Simulation summary

Ca2Sn4Se5S (Cmmm); mBEEF; formation energy referenced to the I4/mmm phases of CaSn2S3 and CaSn2Se3: -2.697 meV per atom